Simulation summary

| Crystal | Symmetry | Case | Method | Remark | Net spin moment of the cell [μB] | Largest spin moment on one atom [μB] |
|---|---|---|---|---|---|---|
| Sc5Al3N8 | P-6m2 | C substituting for N (site 1 of 5), 4.17% C | DFT (PBEsol) | doubtful | 0.125 | 0.047 |
| tetragonal PbTiO3 | P4mm | In substituting for Pb, 25% In | LAK | - | 1 | 0.431 |
| pyrite-type CdS2 | No. 205 | S-site Cl, 12.5% Cl | r2SCAN meta-GGA | doubtful: the moment doesn't fit the electron count, so bands are partly filled on this k-mesh | 0.826 | 0.324 |
| 2H-WSe2 | P63/mmc | neutral W vacancy, 24-atom cell | r²SCAN+rVV10 | doubtful | 0.184 | 0.029 |
| tetragonal zinc thiochromite | No. 141 | S-site As, 1 in 16 | DFT (PBE) | doubtful: the moment doesn't fit the electron count, so bands are partly filled on this k-mesh | 22.89 | 2.693 |
| trigonal H2Cd2O2BrCl | No. 156 | Br-site S, 11.1% S | r2SCAN meta-GGA | - | 1 | 0.450 |
| defect chalcopyrite HgIn2Te4 | No. 82 | neutral In-site vacancy (site 1 of 2), 35-atom cell | DFT (PBEsol) | - | 1 | 0.111 |
| monoclinic Ga2Al3P4As | No. 8 | Al-site Pb (site 2 of 3), 1 in 9 | DFT (PBEsol) | doubtful | 0.245 | 0.031 |